formula	symmetry	theory	ΔEf [eV/atom]	experiment
VTcBC	Cmcm	r2SCAN	-0.52	-
delafossite AgFeO2	R-3m	r2SCAN	-1.12	-
Hf3CTe	Cmcm	r2SCAN	-0.76	-
Zr2Ru3Si	R-3m	r2SCAN	-0.62	-
Pt2Tl	P6/mmm	PBEsol	0.08	-
Mg3Al2O6	C2/m	r2SCAN	-3.05	-
NaTeO3	Ima2	r2SCAN	-1.32	-
BaAg2As2	I4/mmm	r²SCAN+rVV10	-0.59	-
KB2C4	Amm2	r2SCAN	-0.03	-
Na2NiP2	P2_1/c	r2SCAN	-0.49	-
Cu3TaTe4	P-43m	HSE06	-0.40	-
Ti3Te	Pm-3n	r²SCAN+rVV10	-0.40	-
WAl4	Im-3m	r2SCAN	0.03	-
ErScWO6	P312	r2SCAN	-3.11	-
alpha-SnO	P4/nmm	r²SCAN+rVV10	-1.43	formation enthalpy = -68.4 kcal/mol (single crystal, 298 K)
YP3	R-3m	r²SCAN+rVV10	-0.76	-